Simulation summary

| compound | system | functional | remark | ionization potential [eV] |
|---|---|---|---|---|
| HfPtS<sub>4</sub> | nanosheet, strained +1.5% along both in-plane axes | RPBE | - | 6.27 |
| ordered Sn<sub>0.5</sub>Ge<sub>0.5</sub>S | nanosheet, uniaxial strain of -1.5% in the sheet plane, transverse to the shortest primitive vector | rev-vdW-DF2 | - | 5.00 |
| Cl<sub>2</sub>NiO<sub>2</sub>Sn | nanosheet, uniaxial strain of +0.75% parallel to the shortest primitive vector | HSEsol | doubtful | 5.87 |
| Se<sub>2</sub>W | nanosheet | optB88-vdW | - | 5.29 |
| GaIn<sub>5</sub>S<sub>6</sub> | nanosheet, lattice parameters set to In<sub>5</sub>GaSe<sub>6</sub> values | r²SCAN | doubtful | 6.38 |
| S<sub>2</sub>Sn | nanosheet | HSE | - | 7.42 |
| GeSe | sheet | GGA-PBEsol | doubtful | 5.99 |
| GaS | nanosheet | GGA-PBE | - | 6.05 |
| Bi2SSeTe | sheet, +1.5% biaxial strain in its plane | PBE+D3(BJ) | doubtful | 5.98 |
| In2SeS | sheet | WC | doubtful | 6.30 |
| InSe | nanosheet, strained +1% along both in-plane axes | r²SCAN+D4 | - | 6.17 |
| In4 S1 Se1 Te2 | isolated sheet, uniaxially strained by -0.75% along a shortest lattice vector | HSE06@PBE | doubtful | 5.63 |
| GeS | nanosheet, strained -1.2% along both in-plane axes | GGA-PBEsol | - | 4.37 |
| Cl<sub>3</sub>Sc | nanosheet | r²SCAN | - | 8.59 |
| In4TeS3 | sheet, +1% biaxial strain in its plane | PW91 | doubtful | 5.67 |
| Bi<sub>2</sub>Se<sub>3</sub> | nanosheet, strained +3% along both in-plane axes | GGA-PBE | - | 6.09 |